Computed values

[PBE+D3] niobium iron antimonide half-Heusler: cell volume per atom = 17.1 Å³ per atom